DFT results

| Formula | System | Method | Remark | Result |
|---|---|---|---|---|
| W (110), bare | MoF6 adsorbed on a full inhibitor layer of (dimethylamino)trimethylsilane (bound by SiMe3(NMe2) → SiC5H14N* + ½ H2; 2.0 per nm²), 1.48 nm² supercell, gas pressure 10 Pa | transition-state theory on rev-vdW-DF2//r2SCAN+rVV10 | not checked against measurements; with estimated vibrations | log10 of the equilibrium site occupancy (fraction of sites) by the intact molecule at 400 °C, neglecting reactions -0.2 |
| a-SiO2 with a surface OH coverage of 4.1 per nm² | reaction O-H* + TiI4 → O-TiI3* + HI at a full inhibitor layer of (dimethylamino)trimethylsilane (bound by SiMe3(NMe2) + H* → SiC3H9* + C2H7N; 2.8 per nm²), 1.45 nm² supercell, gas pressure 10 Pa | transition-state theory on HSE06-D3(BJ)//r2SCAN+rVV10 | not checked against measurements; one patch of a glass that a learned potential made; the slab has a lower form; with estimated vibrations | log10 of the net turnover frequency in s⁻¹ at 250 °C, neglecting competing reactions -17.6; log10 of the net turnover frequency in s⁻¹ at 400 °C, neglecting competing reactions -14.1; log10 of the net turnover frequency in s⁻¹ at 550 °C, neglecting competing reactions -11.9 |
| Co (0001), bare | reaction Ru(EtCp)(NC4H4) → C11H12NRu* + H* (by C-H scission; Ru(EtCp)(NC4H4) = (ethylcyclopentadienyl)(pyrrolyl)ruthenium), 0.84 nm² supercell, gas pressure 10 Pa | transition-state theory on rev-vdW-DF2//r2SCAN+rVV10 | this method missed its lab check on sticking probabilities; a higher saddle may lie on the way; assumes that the H is carried off; crowded by its periodic images; the adsorbed molecule has a nearly broken bond | log10 of the net turnover frequency in s⁻¹ at 150 °C, neglecting competing reactions -0.7; log10 of the net turnover frequency in s⁻¹ at 250 °C, neglecting competing reactions 1.9; log10 of the net turnover frequency in s⁻¹ at 350 °C, neglecting competing reactions 3.6 |
| bare TiN(100) surface | reaction [C2H5S]* + Ru(EtCp)2 → EtCp* + [C2H5S]Ru(EtCp) (Ru(EtCp)2 = bis(ethylcyclopentadienyl)ruthenium) at a full inhibitor layer of ethanethiol (bound by EtSH → C2H5S* + ½ H2; 5.0 per nm²), 1.78 nm² supercell, gas pressure 10 Pa | transition-state theory on rev-vdW-DF2//r2SCAN+rVV10 | not checked against measurements; a higher saddle may lie on the way; no saddle was found; other bonds change too; the products lie above the transition state; with estimated vibrations | log10 of the net turnover frequency in s⁻¹ at 150 °C, neglecting competing reactions -39.5; log10 of the net turnover frequency in s⁻¹ at 250 °C, neglecting competing reactions -31.3; log10 of the net turnover frequency in s⁻¹ at 350 °C, neglecting competing reactions -25.7 |
| bare Cu(111) | reaction C2H5S* → C2H5* + S* at a full inhibitor layer of diethyl disulfide (bound by Et2S2 → 2 C2H5S*; 2.7 per nm²), 1.48 nm² cell | transition-state theory on optB88-vdW//r2SCAN+rVV10 | r2SCAN+rVV10 missed its lab check on layers' densities and losses; the product can fall back, so it assumes a further step that takes 1 s; the products may lie far above their lowest places; with estimated vibrations | log10 of the net turnover frequency in s⁻¹ at 150 °C, neglecting competing reactions -4.7; log10 of the net turnover frequency in s⁻¹ at 250 °C, neglecting competing reactions -3.9; log10 of the net turnover frequency in s⁻¹ at 350 °C, neglecting competing reactions -3.3; log10 of the net turnover frequency in s⁻¹ at 450 °C, neglecting competing reactions -2.9 |
| hydroxylated monoclinic HfO2(-111), with 2.3 terminal OH and 2.3 bridging OH per nm² | reaction O-H* + HfCl4 → O-HfCl3* + HCl at a full inhibitor layer of (dimethylamino)trimethylsilane (bound by SiMe3(NMe2) + H* → SiC3H9* + C2H7N; 3.1 per nm²), less one molecule per cell,, 1.31 nm² cell, gas at 10 Pa | transition-state theory on r2SCAN+rVV10 | not checked against measurements; from a constrained structure, not a true saddle; the reference layer relaxed to a lower form; with estimated vibrations | log10 of the net turnover frequency in s⁻¹ at 150 °C, neglecting competing reactions -3.0; log10 of the net turnover frequency in s⁻¹ at 250 °C, neglecting competing reactions 0.2; log10 of the net turnover frequency in s⁻¹ at 350 °C, neglecting competing reactions 2.3 |
| amorphous Si3N4 with 4.3 NH2 and 4.3 NH per nm² | reaction NH2* + ethanedithiol → C2H5S2* + NH3 (ethanedithiol = 1,2-ethanedithiol), 1.16 nm² cell, gas at 10 Pa | transition-state theory on ωB97M-V//r2SCAN+rVV10 | not checked against measurements; its edge-sharing tetrahedra may be unusually reactive; one patch of a glass that a learned potential made; the slab has a lower form | E_a for desorption of the gaseous product (Arrhenius, 250 °C) 0.41 eV; lg(k_des/s⁻¹) for gaseous product desorption, T = 250 °C 10.8 |
| bare Pt(111) | reaction [C2H3O2]* + Ru(tmm)(CO)3 → [C2H3O2]Ru(tmm)(CO)2* + CO (Ru(tmm)(CO)3 = tricarbonyl(trimethylenemethane)ruthenium) at a full inhibitor layer of acetic acid (bound by AcOH → C2H3O2* + ½ H2; 7.2 per nm²), less one molecule per cell,, 1.67 nm² cell | rev-vdW-DF2//r2SCAN+rVV10 | not checked against measurements | energy change of reaction from isolated reactants to adsorbed products -0.69 eV; reaction energy including product desorption, relative to the separated reactants 1.08 eV |
| Mo (110), bare | H2 adsorbed on a full inhibitor layer of benzenethiol (bound by PhSH → C6H5S* + ½ H2; 2.0 per nm²), lateral cell area: 1.54 nm² | rev-vdW-DF2//r2SCAN+rVV10 | r2SCAN+rVV10 missed its lab check on layers' densities and losses; includes a rearrangement of the surface | energy of molecular adsorption, with negative values meaning bound -0.21 eV |
| Ru (0001), bare | reaction C6H9* + H2O → BuCCH + OH* at a full inhibitor layer of 1-hexyne (bound by BuCCH → C6H9* + ½ H2; 6.3 per nm²), lateral cell area: 1.57 nm² | rev-vdW-DF2//r2SCAN+rVV10 | r2SCAN+rVV10 missed its lab check on layers' densities and losses; other bonds change too | energy change of reaction from isolated reactants to adsorbed products 0.50 eV; reaction energy including product desorption, relative to the separated reactants 2.17 eV; energy cost of desorbing the volatile by-product 1.67 eV |
| Ir (111), bare | reaction Ru(tmm)(CO)3 → C7H5O3Ru* + H* (by C-H scission; Ru(tmm)(CO)3 = tricarbonyl(trimethylenemethane)ruthenium) at a full inhibitor layer of (dimethylamino)trimethylsilane (bound by SiMe3(NMe2) → SiC5H14N* + ½ H2; 1.9 per nm²), less one molecule per cell,, 1.59 nm² supercell, gas pressure 10 Pa | transition-state theory on r2SCAN+rVV10 | not checked against measurements; other bonds change too; with estimated vibrations | common logarithm of the rate coefficient for the reverse process (per second) at 250 °C 10.1; log10 of the fraction of impinging molecules that react at 250 °C 0.0 |
| clean (010) surface of orthorhombic NiSi (Pnma, b < a and b < c) | MoCl5 adsorbed on a full inhibitor layer of butanethiol (bound by BuSH → C4H9S* + H*; 4.4 per nm²), 1.13 nm² supercell, gas pressure 10 Pa | transition-state theory on rev-vdW-DF2//r2SCAN+rVV10 | not checked against measurements; each molecule is taken to wait as the bound ion; the adsorbed precursor is ionized, so this holds only at about one per cell; the slab has a lower form; with estimated vibrations | log10 of the equilibrium site occupancy (fraction of sites) by the intact molecule at 400 °C, neglecting reactions -4.1 |
| Si(100)(2×1) saturated with one NH2/H pair per dimer (all NH2 on one side of the row) | (cyclopentadienyl)tris(dimethylamido)hafnium adsorbed, lateral cell area: 1.18 nm² | transition-state theory on r2SCAN+rVV10 | not checked against measurements | k_B T² d ln k_des/dT for molecular desorption at 250 °C 0.66 eV; log10(A_des / s⁻¹) for molecular desorption at 250 °C 19.3; log10(k_des/s⁻¹) for molecular desorption at 150 °C 11.4; log10(k_des/s⁻¹) for molecular desorption at 250 °C 13.0 |
| bare Ta(110) | reaction HfCl4 → HfCl3* + Cl* at a full inhibitor layer of aniline (bound by aniline → C6H6N* + ½ H2; 2.4 per nm²), less one molecule per cell,, 1.23 nm² cell | r2SCAN+rVV10 | not checked against measurements | energy of the transition state with respect to the separated reactants -2.99 eV; activation barrier from the adsorbed state 0.51 eV; shift of the transition-state energy by the inhibitor, inhibited less uninhibited surface, each at its best site 0.44 eV; energy change of reaction from isolated reactants to adsorbed products -3.02 eV |